Calculated properties

According to r2SCAN+rVV10, H3O3PdSr4 (No. 107) has a formation energy of -1.83 eV/atom. At the Boltzmann equation in r2SCAN level, GdLu3O6 (Ibca) (remark: without scattering by spins) shows a ratio of the best direction's lattice thermal conductivity to the worst's at 300 K by the Boltzmann equation in r2SCAN of 1.07, a lattice thermal conductivity in r2SCAN at 300 K in the worst direction of 11.4 W/(m K) and a mean lattice thermal conductivity at 300 K by the Boltzmann equation in r2SCAN of 11.71 W/(m K).